Calculated properties

formula & system & theory & remark & result \\
\hline
amorphous InGaZnO$_4$ quenched at 270 K/ps & Zn atom (with a share of the trapped electrons; neighbours O at 1.91, 1.94 and 1.94 Å; nearest metal Zn at 2.42 Å; 3.64 Å from the defect) at interstitial H (charge -1; as a hydroxyl; nearest metals In at 2.7 Å, In at 2.8 Å, Ga at 3.2 Å, In at 3.5 Å and Zn at 3.5 Å) & LAK on r²SCAN geometries & such values missed their lab check; a learned potential made the glass; it may ionize in a larger cell; metals trap two of the electrons, and in HSE06 such forms are almost never as stable as charge +1; the sign means little, as η is near 1 & ⁶⁷Zn quadrupole coupling C_Q (eQV_zz/h) 9.4 MHz; quadrupolar asymmetry 0.96 \\
a-GaZnO (Ga:Zn = 1:1) & Zn atom (bonded to 4 O at 1.92 to 2.12 Å), defect-free, quenched sample 2 & LAK on r²SCAN geometries & such values missed their lab check; a learned potential made the glass; the sign means little, as η is near 1 & ⁶⁷Zn quadrupole coupling C_Q (eQV_zz/h) -23.6 MHz \\
a-InGaZnO (In:Ga:Zn = 2:2:1) & Zn atom (bonded to 4 O at 1.91 to 2.07 Å), defect-free, quenched sample 8 & HSE06 on r²SCAN geometries & such values missed their lab check; a learned potential made the glass & ⁶⁷Zn quadrupole coupling C_Q (eQV_zz/h) 20.0 MHz \\
amorphous In-Ga-Zn oxide (In:Ga:Zn = 1:1:2) & Zn atom (bonded to 4 O at 1.94 to 2.16 Å), defect-free, quenched sample 4 & r²SCAN with semicore states & such values missed their lab check; a learned potential made the glass & ⁶⁷Zn quadrupole coupling C_Q (eQV_zz/h) 22.7 MHz \\
amorphous In-Ga-Zn oxide (In:Ga:Zn = 1:3:2) & Zn atom (bonded to 5 O; 3.95 Å from the defect) at an O vacancy (charge +2; the missing O was bonded to 1 In and 2 Ga; nearest metals Ga at 2.2 Å, In at 2.6 Å, Ga at 3.0 Å, Zn at 3.4 Å and In at 3.5 Å) & r²SCAN & such values missed their lab check; a learned potential made the glass; includes a lasting rearrangement of the glass & ⁶⁷Zn quadrupole coupling C_Q (eQV_zz/h) -25.5 MHz; quadrupolar asymmetry 0.58 \\
amorphous In-Zn oxide (In:Zn = 5:1) & Zn atom (bonded to 5 O; 3.82 Å from the defect) at an O vacancy holding one H (charge +1; as H on metal; the missing O was bonded to 4 In; nearest metals In at 2.0 Å, In at 2.2 Å, In at 2.8 Å, In at 3.0 Å and In at 3.6 Å) & LAK on r²SCAN geometries & such values missed their lab check; a learned potential made the glass & ⁶⁷Zn quadrupole coupling C_Q (eQV_zz/h) 35.5 MHz \\
a-InGaZnO (In:Ga:Zn = 5:1:3) & Zn atom (neighbours O at 1.97, 2.04, 2.06 and 2.25 Å; H at 1.66 Å; nearest metal Zn at 2.98 Å; 1.66 Å from the defect) at interstitial H (charge -1; as H on metal; nearest metals Zn at 1.7 Å, Ga at 1.7 Å, Zn at 2.8 Å, Zn at 2.9 Å and Ga at 3.1 Å) & LAK on r²SCAN geometries & such values missed their lab check; a learned potential made the glass; usually not the lowest form at this charge; includes a lasting rearrangement of the glass & ⁶⁷Zn quadrupole coupling C_Q (eQV_zz/h) -13.9 MHz; quadrupolar asymmetry 0.72 \\
amorphous In-Ga-Zn oxide (In:Ga:Zn = 4:2:3) & Zn atom (bonded to 4 O; 3.49 Å from the defect) at interstitial H (charge +1; as a hydroxyl; nearest metals Ga at 2.4 Å, In at 2.7 Å, Ga at 2.8 Å, In at 2.8 Å and In at 2.8 Å) & HSE06 on r²SCAN geometries & such values missed their lab check; a learned potential made the glass & ⁶⁷Zn quadrupole coupling C_Q (eQV_zz/h) 24.8 MHz \\
a-InGaZnO (In:Ga:Zn = 1:3:6) & Zn atom (bonded to 4 O and 1 H; to 4 O without the defect; 1.96 Å from the defect) at interstitial H (charge -1; as H on metal; nearest metals Ga at 1.6 Å, Zn at 2.0 Å, Zn at 2.1 Å, Zn at 3.2 Å and Zn at 3.3 Å) & r²SCAN & such values missed their lab check; a learned potential made the glass; usually not the lowest form at this charge & ⁶⁷Zn quadrupole coupling C_Q (eQV_zz/h) 20.9 MHz; quadrupolar asymmetry 0.09 \\
a-InZnO (In:Zn = 1:3) & Zn atom (bonded to 4 O; 2.58 Å from the defect) at an O vacancy (charge +2; the missing O was bonded to 2 In and 2 Zn; nearest metals In at 2.1 Å, Zn at 2.6 Å, Zn at 2.6 Å, In at 2.7 Å and Zn at 3.2 Å) & HSE06 on r²SCAN geometries & such values missed their lab check; a learned potential made the glass; includes a lasting rearrangement of the glass & ⁶⁷Zn quadrupole coupling C_Q (eQV_zz/h) -22.6 MHz \\
a-InZnO (In:Zn = 1:5) & Zn atom (bonded to 4 O; 3.08 Å from the defect) at an O vacancy holding two H (charge 0; as two H on metals; the missing O was bonded to 3 In; nearest metals In at 2.0 Å, In at 2.3 Å, In at 2.8 Å, Zn at 3.5 Å and Zn at 3.6 Å) & r²SCAN & such values missed their lab check; a learned potential made the glass & ⁶⁷Zn quadrupole coupling C_Q (eQV_zz/h) 27.8 MHz; quadrupolar asymmetry 0.43 \\
a-InZnO (In:Zn = 1:2) & Zn atom (neighbours O at 1.94, 1.95 and 1.96 Å; H at 1.78 Å; nearest metal Zn at 3.12 Å; 1.78 Å from the defect) at an O vacancy holding two H (charge 0; as two H on metals; the missing O was bonded to 4 In; nearest metals In at 2.3 Å, In at 2.6 Å, In at 2.6 Å, In at 2.8 Å and Zn at 3.0 Å) & LAK on r²SCAN geometries & such values missed their lab check; a learned potential made the glass & ⁶⁷Zn quadrupole coupling C_Q (eQV_zz/h) 23.3 MHz; quadrupolar asymmetry 0.47 \\
amorphous Ga-Zn oxide (Ga:Zn = 1:5) & Zn atom (bonded to 5 O; 3.87 Å from the defect) at interstitial H (charge -1; as a hydroxyl; nearest metals Zn at 2.4 Å, Zn at 2.4 Å, Zn at 2.6 Å, Zn at 2.6 Å and Zn at 3.3 Å) & LAK on r²SCAN geometries & such values missed their lab check; a learned potential made the glass; it may ionize in a larger cell; metals trap two of the electrons, and in HSE06 such forms are almost never as stable as charge +1; includes a lasting rearrangement of the glass & ⁶⁷Zn quadrupole coupling C_Q (eQV_zz/h) 28.9 MHz \\
a-InGaZnO (In:Ga:Zn = 2:1:2) & Zn atom (bonded to 4 O; 3.70 Å from the defect) at an O vacancy holding one H (charge +1; as H on metal; the missing O was bonded to 3 In and 1 Ga; nearest metals Ga at 1.8 Å, In at 2.4 Å, In at 2.5 Å, In at 2.5 Å and Ga at 3.6 Å) & r²SCAN & such values missed their lab check; a learned potential made the glass & ⁶⁷Zn quadrupole coupling C_Q (eQV_zz/h) -25.3 MHz; quadrupolar asymmetry 0.85 \\
a-GaZnO (Ga:Zn = 5:1) & Zn atom (bonded to 4 O; 3.66 Å from the defect) at an O vacancy holding two H (charge 0; as two H on metals; the missing O was bonded to 3 Ga; nearest metals Ga at 1.6 Å, Ga at 2.0 Å, Ga at 2.1 Å, Ga at 3.5 Å and Ga at 3.5 Å) & LAK on r²SCAN geometries & such values missed their lab check; a learned potential made the glass & ⁶⁷Zn quadrupole coupling C_Q (eQV_zz/h) -28.8 MHz \\
amorphous In-Ga-Zn oxide (In:Ga:Zn = 1:2:1) & Zn atom (bonded to 4 O; to 5 O without the defect; 2.17 Å from the defect) at an O vacancy (charge +2; the missing O was bonded to 2 Ga and 1 Zn; nearest metals Zn at 2.2 Å, Ga at 2.3 Å, Ga at 2.6 Å, Zn at 3.3 Å and Zn at 3.5 Å) & HSE06 on r²SCAN geometries & such values missed their lab check; a learned potential made the glass & ⁶⁷Zn quadrupole coupling C_Q (eQV_zz/h) -27.2 MHz \\